| Crystal | Space group | System | Functional | Remark | γ (relative to bulk and molecular H2) [J m-2] |
|---|---|---|---|---|---|
| zinc blende Si0.5Ge0.5(110) | - | 15.9 Å slab, dangling bonds saturated with H | PBE | - | 0.262 |
| diamond (C) | - | (111)-oriented surface, 8.2 Å slab, dangling bonds saturated with H | rev-vdW-DF2 | - | -0.545 |
| 3C-SiC | F-43m | (110) surface, 4.6 Å film, hydrogen-capped | PBEsol+D3 | doubtful: it includes the strain energy of another functional's geometry | 0.018 |
| α-Ge(001) | - | 10.0 Å slab, dangling bonds saturated with H | PBE+D3(BJ) | doubtful: it includes the strain energy of another functional's geometry | 0.784 |
| SnSi2Ge3 | P3m1 | (11-20) surface, 8.1 Å film, hydrogen-capped | PBEsol | - | 0.268 |
| ordered Sn0.25Si0.75(010) | No. 42 | 4.8 Å slab, dangling bonds saturated with H | revPBE | doubtful: it includes the strain energy of another functional's geometry | 0.342 |
| ordered Sn0.25Si0.25Ge0.5(11-20) | No. 160 | 4.2 Å slab, dangling bonds saturated with H | PBE | - | 0.250 |
| ordered Ge0.25Si0.75(001) | No. 10 | 6.7 Å slab, dangling bonds saturated with H | r2SCAN | doubtful: it includes the strain energy of another functional's geometry | 0.230 |
| diamond cubic Si | Fd-3m | (111) surface, 9.4 Å film, hydrogen-capped | PBEsol | - | 0.151 |
| tin silicide (SnSi2) | No. 156 | (11-20)-oriented surface, 4.1 Å slab, dangling bonds saturated with H | PET-OMat-S (machine-learned potential) | - | 0.102 |